Compound & System & Theory & Result \\
\hline
layered hexagonal (held flat) AlN with B on 25% of the cation sites, with the dopants filling adjacent basal planes in turn & stress-free, Al36B12N48 cell & r²SCAN+rVV10 & effective coordination number around B 2.7; mean interatomic distance from B to its bonded neighbors 1.485 angstrom; effective coordination number around Al 4.4; mean interatomic distance from Al to its bonded neighbors 1.919 angstrom; effective coordination number around N 3.5; mean interatomic distance from N to its bonded neighbors 1.780 angstrom \\
B-doped monoclinic ZrO$_2$ (P21/c) with B on 12.5% of cation sites and charge-compensating vacancies on 3.12% of O sites & stress-free, Zr$_{28}$B$_4$O$_{62}$ SQS supercell, one configuration & r²SCAN+rVV10 & effective coordination number around B 3.0; mean interatomic distance from B to its bonded neighbors 1.383 angstrom; effective coordination number around Zr 6.5; mean interatomic distance from Zr to its bonded neighbors 2.132 angstrom; effective coordination number around O 2.9; mean interatomic distance from O to its bonded neighbors 1.983 angstrom \\
B:HfO$_2$ in the non-polar Pbcn phase, with B on 12.5% of cation sites and compensating V_O on 3.12% of O sites & stress-free, Hf$_{28}$B$_4$O$_{62}$ SQS supercell, one configuration & r²SCAN+rVV10 & effective coordination number around B 3.0; mean interatomic distance from B to its bonded neighbors 1.401 angstrom; effective coordination number around Hf 5.5; mean interatomic distance from Hf to its bonded neighbors 2.065 angstrom; effective coordination number around O 2.4; mean interatomic distance from O to its bonded neighbors 1.929 angstrom \\